polar orthorhombic (Pca21) ZrO2, (011) film at +2% biaxial strain by r²SCAN+rVV10 → average Bader charge of Zr 2.69 e, average Bader charge of O -1.35 e